Computed values

Within r2SCAN+rVV10, LuKFr2I6 (Fm-3m) is found to have a nearest neighbours (Lu–I) of 2.94 Å, a nearest neighbours (K–I) of 3.27 Å and a nearest neighbours (Fr–I) of 4.40 Å. Within r2SCAN, PtNi2Zr (Cmcm) is found to have an electrons per atom (filled shells, Zr 4d) of 3.1, a band centre from the Fermi level (filled shells, Zr 4d) of -3.23 eV, an electrons per atom (filled shells, Ni 3d) of 8.9, a band centre from the Fermi level (filled shells, Ni 3d) of -1.92 eV, an electrons per atom (filled shells, Pt 5d) of 8.9 and a band centre from the Fermi level (filled shells, Pt 5d) of -4.15 eV. CrRhCl6 (C2) was studied in r2SCAN+U+rVV10, where its hole mass (at 14° from [10−1]) equals 2.8 m_e, its hole mass (along b) equals 3.5 m_e and its hole mass (at 15° from [101]) equals 4.0 m_e. Within r2SCAN, Ir3InAl2 (P4/mmm) is found to have a formation energy of -0.74 eV/atom. ZnNi6La2Ge (C2/m) was studied in r2SCAN, where its absorption of a small sphere in water (400 to 700 nm) equals 19 μm²/μm³ and its absorption of a small sphere in water (700 to 1350 nm) equals 4.0 μm²/μm³. Within r2SCAN+rVV10, K2BaCdBi2 (Pmc21) is found to have an electrons per atom (filled shells, K 3p) of 6.0, a band centre from the valence band top (filled shells, K 3p) of -15.10 eV, an electrons per atom (filled shells, Ba 5p) of 6.0, a band centre from the valence band top (filled shells, Ba 5p) of -13.57 eV, an electrons per atom (filled shells, Cd 4d) of 10 and a band centre from the valence band top (filled shells, Cd 4d) of -8.69 eV. Within r2SCAN, PdNiHf (Amm2) is found to have a states at the Fermi level per eV per atom of its element (Hf 5d) of 0.48, a states at the Fermi level per eV per atom of its element (Ni 3d) of 0.27 and a states at the Fermi level per eV per atom of its element (Pd 4d) of 0.099. Within r2SCAN, PdAg2 (I4/mmm) is found to have an interband ε2 (0.5 eV) of 11, an interband ε2 (0.75 eV) of 6.7, an interband ε2 (1 eV) of 6.9, an interband ε2 (1.25 eV) of 12, an interband ε2 (1.5 eV) of 14 and an interband ε2 (2 eV) of 13. Pb2Tl2Te3 (C2/m) was studied in r2SCAN+rVV10, where its formation energy equals -0.37 eV/atom. TlK2F3 (C2/m) was studied in r2SCAN shifted to the HSE06 gap, where its refractive index at 589 nm (perpendicular to the ab plane) equals 1.65, its refractive index at 589 nm (along a) equals 1.68 and its refractive index at 589 nm (along b) equals 1.68. Within r2SCAN, thiospinel Ti2MgS4 is found to have a site moments (Ti) of 0.80 μB. Within r2SCAN, TaAg3S4 (Pmn21) is found to have an energy above hull of 5 meV/atom, a cohesive energy of 4.12 eV/atom, a density of 5.60 g/cm³ and a formation energy with spin-orbit coupling of -0.567 eV/atom. Within r2SCAN+rVV10, PaTlLiCl6 (P-31c) is found to have an energy above hull of 23 meV/atom, a cohesive energy of 4.09 eV/atom, a density of 4.03 g/cm³ and a formation energy with spin-orbit coupling of -1.987 eV/atom. Within r2SCAN, Fe4Co (Fmmm) is found to have a resistivity times mean free path along worst axis of 10.8 ×10⁻¹⁶ Ω m² and a spin polarisation of current of 61 %. PdMgBa (Pnma) was studied in r2SCAN, where its mean Bader basin volume (Ba) equals 29.4 Å³, its mean Bader basin volume (Mg) equals 12.1 Å³ and its mean Bader basin volume (Pd) equals 41.7 Å³. Within r2SCAN, Ga2Pd5 (Pnma) is found to have a shear modulus of 57.7 GPa, a Young's modulus of 155 GPa, a Poisson ratio of 0.35, a density of 10.9 g/cm³, a hydrostatic bulk modulus of 169 GPa and a universal anisotropy index of 0.15.